First-principles data

RPBE run on La2NiSi2 (space group Cmcm), (010) surface (remark: on (010), next to La and Ni) finished: final-state energy EFS for N2 dissociation (adjacent fragments, RPBE) = -2.04 eV
RPBE run on B2 Co1 Mo2 (space group Immm), (211) surface (remark: on (211), nearest to B and Mo) finished: final-state energy EFS for N2 dissociation (adjacent fragments, RPBE) = -1.45 eV
RPBE run on Lu3Y3NiCuGe4 (space group P2/c), (010) surface (remark: on (010), next to Cu, Ge, Lu and Y) finished: final-state energy EFS for N2 dissociation (adjacent fragments, RPBE) = -1.52 eV
RPBE run on orthorhombic Fe3B (space group Pnma), (011) surface (remark: on (011), next to B and Fe) finished: final-state energy EFS for N2 dissociation (adjacent fragments, RPBE) = 0.19 eV